Computed values

r²SCAN+rVV10 gives single K adatom on a free-standing pristine 1H-WSe2 monolayer (as adsorbed) (remark: the spin state depends on the k-mesh) a Hirshfeld spin population of K, N↑ − N↓ of 0.00 Bohr magnetons and a total spin moment M_tot of 1 Bohr magnetons.